Task: estimate the HSE result for As2In3LiSe2 in P-4m2.
Answer: computed energy band gap 0.95 eV

Task: estimate the GGA-PBE result for ordered NiGe0.125Si0.875 in Pm.
Answer: mean atomic volume 12.4 Å³/atom

Q: What does rVV10 give for MoNbSe4 in Pmma (at 2 GPa) (remark: doubtful)?
A: The electronic DOS in a window of about ±0.4 eV centered on the Fermi energy is 0.510 states/eV per atom.

Task: estimate the rev-vdW-DF2 result for Cl2F2Ti in Cmmm (-1% biaxial strain in the (010) plane).
Answer: computed energy band gap 1.10 eV